* amorphous In-Ga-Zn-O (In:Ga:Zn = 1:3:2), Ga atom (bonded to 4 O; 3.27 Å from the defect) at an O vacancy holding one H (charge +1; as H on metal; the missing O was bonded to 2 Ga and 1 Zn; nearest metals Ga at 2.0 Å, Ga at 2.0 Å, Zn at 2.9 Å, Ga at 3.2 Å and Ga at 3.3 Å): r²SCAN (remark: such values missed their lab check; a learned potential made the glass; the sign means little, as η is near 1) quadrupole coupling C_Q of ⁷¹Ga -7.3 MHz, field-gradient asymmetry η 0.99
* low-density a-InGaZnO4 (ρ = 4.75 g/cm³), Ga atom (bonded to 4 O at 1.82 to 1.88 Å) (the higher in coupling of 2 such), defect-free quenched configuration #7: HSE06 on r2SCAN geometries (remark: such values missed their lab check; a learned potential made the glass) quadrupole coupling C_Q of ⁷¹Ga 14.3 MHz
* amorphous form of Ga2O3, Ga atom (bonded to 4 O; 3.86 Å from the defect) at an O vacancy holding two H (charge +2; as one H on metal and a hydroxyl; the missing O was bonded to 4 Ga; nearest metals Ga at 1.8 Å, Ga at 2.1 Å, Ga at 2.2 Å, Ga at 2.4 Å and Ga at 3.3 Å): LAK on r2SCAN geometries (remark: such values missed their lab check; a learned potential made the glass) quadrupole coupling C_Q of ⁷¹Ga 11.8 MHz
* amorphous In-Ga-Zn oxide (In:Ga:Zn = 2:1:2), Ga atom (bonded to 4 O; 3.74 Å from the defect) at an O vacancy (charge 0; the missing O was bonded to 1 In and 2 Ga; nearest metals Ga at 1.2 Å, In at 1.9 Å, Ga at 2.1 Å, Ga at 3.3 Å and Zn at 3.4 Å): r²SCAN (remark: such values missed their lab check; a learned potential made the glass; it may ionize in a larger cell) quadrupole coupling C_Q of ⁷¹Ga -18.2 MHz, field-gradient asymmetry η 0.42
* amorphous In-Ga-Zn-O (In:Ga:Zn = 1:3:6), Ga atom (bonded to 4 O; 2.36 Å from the defect) at interstitial H (charge +1; as a hydroxyl; nearest metals Ga at 2.4 Å, Zn at 2.6 Å, Zn at 2.7 Å, Zn at 2.8 Å and Ga at 3.2 Å): HSE06 on r2SCAN geometries (remark: such values missed their lab check; a learned potential made the glass) quadrupole coupling C_Q of ⁷¹Ga 12.7 MHz
* amorphous In-Ga oxide (In:Ga = 1:2), Ga atom (neighbours O at 1.81, 1.84, 1.86 and 1.91 Å; nearest metal Ga at 2.71 Å; 3.41 Å from the defect) at an O vacancy (charge +2; the missing O was bonded to 1 In and 2 Ga; nearest metals Ga at 2.1 Å, In at 2.1 Å, Ga at 2.2 Å, Ga at 2.6 Å and Ga at 3.4 Å): HSE06 on r2SCAN geometries (remark: such values missed their lab check; a learned potential made the glass; includes a lasting rearrangement of the glass) quadrupole coupling C_Q of ⁷¹Ga 30.3 MHz, field-gradient asymmetry η 0.29
* amorphous Ga-Zn oxide (Ga:Zn = 2:1), Ga atom (bonded to 5 O; to 4 O without the defect; 2.51 Å from the defect) at interstitial H (charge -1; as a hydroxyl; nearest metals Ga at 2.4 Å, Ga at 2.4 Å, Ga at 2.5 Å, Ga at 2.5 Å and Ga at 2.6 Å): HSE06 on r2SCAN geometries (remark: such values missed their lab check; a learned potential made the glass; metals trap two of the electrons, and in HSE06 such forms are almost never as stable as charge +1) quadrupole coupling C_Q of ⁷¹Ga 28.2 MHz
* amorphous In-Ga-Zn-O (In:Ga:Zn = 1:4:1), Ga atom (bonded to 4 O; 3.71 Å from the defect) at an O vacancy holding two H (charge 0; as two H on metals; the missing O was bonded to 1 In and 2 Ga; nearest metals Ga at 2.1 Å, Ga at 2.4 Å, In at 2.5 Å, Ga at 2.9 Å and Ga at 3.3 Å): HSE06 on r2SCAN geometries (remark: such values missed their lab check; a learned potential made the glass) quadrupole coupling C_Q of ⁷¹Ga 9.6 MHz
* amorphous In-Ga-Zn-O (In:Ga:Zn = 1:1:4), Ga atom (bonded to 4 O; 3.99 Å from the defect) at an O vacancy holding one H (charge -1; as H on metal; the missing O was bonded to 1 Ga and 2 Zn; nearest metals Ga at 1.9 Å, Zn at 2.0 Å, Zn at 2.5 Å, Zn at 3.5 Å and Zn at 3.6 Å): LAK on r2SCAN geometries (remark: such values missed their lab check; a learned potential made the glass; metals trap two of the electrons, and in HSE06 such forms are almost never as stable as charge +1; includes a lasting rearrangement of the glass) quadrupole coupling C_Q of ⁷¹Ga 10.1 MHz
* amorphous In-Ga-Zn-O (In:Ga:Zn = 1:2:1), Ga atom (bonded to 5 O at 1.83 to 2.14 Å), defect-free quenched configuration #3: LAK on r2SCAN geometries (remark: such values missed their lab check; a learned potential made the glass) quadrupole coupling C_Q of ⁷¹Ga -25.6 MHz
* amorphous In-Ga-Zn oxide (In:Ga:Zn = 5:1:3), Ga atom (bonded to 4 O at 1.82 to 1.89 Å), defect-free, quenched sample 4: HSE06 on r2SCAN geometries (remark: such values missed their lab check; a learned potential made the glass) quadrupole coupling C_Q of ⁷¹Ga -16.9 MHz
* amorphous indium-gallium oxide (1:5 In:Ga), Ga atom (bonded to 4 O; 3.97 Å from the defect) at an O vacancy (charge +2; the missing O was bonded to 1 In and 2 Ga; nearest metals Ga at 2.0 Å, In at 2.4 Å, Ga at 2.5 Å, Ga at 3.4 Å and Ga at 3.7 Å): HSE06 on r2SCAN geometries (remark: such values missed their lab check; a learned potential made the glass; the structure isn't a minimum in HSE06; includes a lasting rearrangement of the glass) quadrupole coupling C_Q of ⁷¹Ga 13.7 MHz
* amorphous gallium-zinc oxide (5:1 Ga:Zn), Ga atom (bonded to 4 O at 1.82 to 1.86 Å) (the 2nd highest in coupling of 3 such), defect-free quenched configuration #1: HSE06 on r2SCAN geometries (remark: such values missed their lab check; a learned potential made the glass) quadrupole coupling C_Q of ⁷¹Ga 7.8 MHz
* amorphous In-Ga-Zn oxide (In:Ga:Zn = 5:1:6), Ga atom (bonded to 4 O; 2.87 Å from the defect) at interstitial H (charge +1; as a hydroxyl; nearest metals Zn at 2.2 Å, Zn at 2.5 Å, In at 2.6 Å, In at 2.7 Å and Ga at 2.9 Å): HSE06 on r2SCAN geometries (remark: such values missed their lab check; a learned potential made the glass) quadrupole coupling C_Q of ⁷¹Ga 9.3 MHz
* amorphous In-Ga-Zn oxide (In:Ga:Zn = 2:3:1), Ga atom (bonded to 4 O; 3.37 Å from the defect) at an O vacancy holding two H (charge +2; as one H on metal and a hydroxyl; the missing O was bonded to 2 In, 1 Ga and 1 Zn; nearest metals Ga at 1.8 Å, In at 2.2 Å, Zn at 2.5 Å, In at 2.5 Å and In at 3.6 Å): r²SCAN (remark: such values missed their lab check; a learned potential made the glass) quadrupole coupling C_Q of ⁷¹Ga 12.1 MHz, field-gradient asymmetry η 0.20
* amorphous In-Ga-Zn-O (In:Ga:Zn = 4:2:3), Ga atom (bonded to 4 O; to 5 O without the defect; 3.07 Å from the defect) at interstitial H (charge -1; as H on metal; nearest metals In at 1.7 Å, In at 2.1 Å, Zn at 2.9 Å, Ga at 3.0 Å and In at 3.1 Å): LAK on r2SCAN geometries (remark: such values missed their lab check; a learned potential made the glass; usually not the lowest form at this charge) quadrupole coupling C_Q of ⁷¹Ga -19.2 MHz
* amorphous In-Ga-Zn oxide (In:Ga:Zn = 2:1:1), Ga atom (with a share of the trapped electrons; neighbours O at 2.01, 2.04, 2.05 and 2.13 Å; nearest metal Zn at 2.69 Å; 1.56 Å from the defect) at an O vacancy (charge 0; the missing O was bonded to 2 Ga and 1 Zn; nearest metals Zn at 1.5 Å, Ga at 1.6 Å, Ga at 2.3 Å, Ga at 2.5 Å and Ga at 3.4 Å): r²SCAN (remark: such values missed their lab check; a learned potential made the glass) quadrupole coupling C_Q of ⁷¹Ga -11.9 MHz, field-gradient asymmetry η 0.52
* amorphous In-Ga-Zn oxide (In:Ga:Zn = 1:1:2), Ga atom (bonded to 4 O; 3.20 Å from the defect) at interstitial H (charge -1; as a hydroxyl; nearest metals Zn at 2.4 Å, Ga at 2.6 Å, Ga at 2.7 Å, Zn at 3.0 Å and Ga at 3.0 Å): HSE06 on r2SCAN geometries (remark: such values missed their lab check; a learned potential made the glass; metals trap two of the electrons, and in HSE06 such forms are almost never as stable as charge +1) quadrupole coupling C_Q of ⁷¹Ga 15.0 MHz
* amorphous In-Ga oxide (In:Ga = 2:1), Ga atom (bonded to 5 O; to 4 O without the defect; 3.54 Å from the defect) at an O vacancy holding one H (charge -1; as H on metal; the missing O was bonded to 3 In and 1 Ga; nearest metals In at 1.7 Å, Ga at 2.2 Å, In at 2.2 Å, Ga at 2.5 Å and Ga at 3.5 Å): LAK on r2SCAN geometries (remark: such values missed their lab check; a learned potential made the glass; metals trap two of the electrons, and in HSE06 such forms are almost never as stable as charge +1) quadrupole coupling C_Q of ⁷¹Ga -17.6 MHz
* amorphous In-Ga-Zn-O (In:Ga:Zn = 2:2:1), Ga atom (bonded to 5 O at 1.84 to 2.05 Å), defect-free quenched configuration #7: LAK on r2SCAN geometries (remark: such values missed their lab check; a learned potential made the glass) quadrupole coupling C_Q of ⁷¹Ga -7.7 MHz
* amorphous gallium-zinc oxide (1:1 Ga:Zn), Ga atom (bonded to 4 O; 3.80 Å from the defect) at interstitial H (charge +1; as a hydroxyl; nearest metals Ga at 2.4 Å, Ga at 2.4 Å, Ga at 2.9 Å, Ga at 3.1 Å and Ga at 3.7 Å): r²SCAN (remark: such values missed their lab check; a learned potential made the glass) quadrupole coupling C_Q of ⁷¹Ga 12.0 MHz, field-gradient asymmetry η 0.58